At the PET-OMat-S+D3(BJ) (machine-learned potential) level, Ga8TeSSe6 (space group Cm) shows a K_0 of 30 GPa.
At the GW (G₀W₀@PBE) level, cubic C (space group Fd3̄m, no. 227) shows a calculated E_gap of 5.44 eV. As measured, it has a band gap of 5.3 eV (diamond, 300 K).
According to PET-OMat-S (machine-learned potential), a (110) slab of zinc-blende InN (7.1 Å film) has a surface energy σ of 1.30 J m⁻².
According to B3LYP, Zr3Si3N8 (space group R3) has a calculated largest gap near E_F of 4.060 eV and a calculated gap between the highest occupied and lowest unoccupied levels of 4.060 eV.
At the DFT-r2SCAN level, a neutral vacancy on the Hf sublattice (V_Hf) in orthorhombic ordered Hf₀.₅Ti₀.₅Si₂ (space group Amm2, no. 38) (30-atom cell, from the pure elements) (remark: doubtful: it includes the strain energy of another functional's geometry) shows an energy of formation of 3.18 eV.
According to DFT-PBEsol, a 2D sheet of tantalum sulfide TaS₂ has a lattice parameter a of 3.298 Å, an average nearest-neighbour interatomic distance of 2.460 Å, a thickness between the outermost atoms of 3.115 Å and a mean Ta–neighbor distance (6 nearest neighbors) of 2.460 Å.
According to r²SCAN+rVV10, a (001) slab of tetragonal hafnium nickel arsenide HfNi₄As₂ (space group P4₂/mnm, no. 136) (5.6 Å film) (remark: doubtful: it includes the strain energy of another functional's geometry) has a surface energy σ of 2.04 J m⁻².
At the DFT-PBEsol level, WHf2VO8 (space group C222) shows a formation energy of -2.84 eV per atom.
According to DFT-PBE, orthorhombic GaAl₃PSbAs₂ (space group Amm2, no. 38) has an atomic volume of 24.4 A^3/atom.
At the DFT-PBEsol level, a (110) slab of tetragonal Co-Al compound CoAl₃ (space group P4/mmm, no. 123) (7.8 Å film) shows a surface energy σ of 1.82 J m⁻².
At the DFT-PBE level, rhombohedral indium gallium oxide InGaO₃ (space group R3c, no. 161) shows a density ρ of 6.730 g/cm^3, an average nearest-neighbour interatomic distance of 1.998 Å, a lattice parameter a of 5.323 Å, a lattice parameter c of 14.03 Å, a mean Ga–neighbor distance (6 nearest neighbors) of 2.054 Å and a mean In–neighbor distance (6 nearest neighbors) of 2.204 Å.
At the DFT-r2SCAN level, a (010) slab of lautite (CuAsS) (5.6 Å film) shows a calculated minimum direct band gap of 1.066 eV.
According to DFT-r2SCAN, a sheet of BiSbSe3 (space group R3m) (2 layers) (remark: doubtful) has an E_vac − E_CBM of 4.90 eV.
According to DFT-PBEsol, a Bi atom occupying a Nb lattice site (Bi_Nb) (site 1 of 2) in hexagonal ordered Ta₀.₅Nb₀.₅N (space group P6̄m2, no. 187) (1 in 12) has a substitution energy E_sub of 6.93 eV.
According to DFT (LDA), a sheet of CrPSe4 (space group C2/m) (2 layers) has a cleavage energy of 0.21 J m⁻².
At the DFT-PBEsol level, a (001) slab of monoclinic Ir-Rh-Al compound IrRh₂Al₃ (space group C2/m, no. 12) (12.6 Å film) shows an average nearest-neighbour interatomic distance of 2.531 Å, a geometric slab thickness excluding atomic radii of 10.75 Å and a minimum interatomic distance of 2.475 Å.
At the DFT-PBE level, a neutral Bi vacancy in La4BiSb (space group I4mm) (30-atom cell) shows an average outward relaxation of the first-neighbor shell around the defect of -0.004 Å and a maximum host-atom displacement Δr_max of 0.057 Å.
According to DFT-PBEsol, a neutral Zn vacancy in MgZnGe2O6 (space group R3) (40-atom cell, from the pure elements) has an energy of formation of 6.04 eV.
According to PET-MAD-S 1.6 (machine-learned potential), rhombohedral Pd₄Sb₄TeSe₃ (space group R3, no. 146) has a K_0 of 79 GPa.
According to SevenNet-0 (machine-learned potential), a (100) slab of orthorhombic Co-Fe compound CoFe (space group Cmmm, no. 65) (9.9 Å film) has a surface energy σ of 2.66 J m⁻².
According to PBE+D3(BJ), the (0001) surface of β-Sn3N4 (space group P63/m) (8.6 Å film) (remark: doubtful: the gap is so narrow that the bands may be crossed or inverted) has a calculated minimum direct band gap of 0.049 eV. Measurements on bulk Sn3N4 (γ, spinel, Fd-3m) find a band gap of 1.55 eV.
According to rev-vdW-DF2, the (010) surface of Hf2CN (space group C2/m) (4.9 Å film) (remark: doubtful: it includes the strain energy of another functional's geometry) has a surface energy σ of 3.88 J m⁻².
According to DFT-PBEsol, trigonal indium gallium aluminum phosphide InGaAlP₃ (space group P3m1, no. 156) has a calculated largest gap near E_F of 0.941 eV and a calculated gap between the highest occupied and lowest unoccupied levels of 0.941 eV.
According to DFT-PBEsol, a (100) slab of monoclinic magnesium cobalt oxide MgCo₃O₄ (space group C2/m, no. 12) (14.3 Å film) (remark: not the ground state) has a vacuum work function of 4.11 eV.